DFT results

- LaY3Hf4O14 (R-3m), -1.5% biaxial strain in the (0001) plane, other dimensions held: GGA-PBEsol calculated band gap 3.4 eV
- Pd2AuAl (P4/mmm, No. 123): HSE calculated band gap 0.0 eV